DFT results

## SrOsF6 [R-3], lattice fixed to that of BaOsF6
PBEsol results
remark: doubtful: the cells may differ in a second way, such as a distortion that only some of them made, so their differences needn't come from the stated change
average of the 12 shortest interatomic distances from the Sr site: 2.794 Å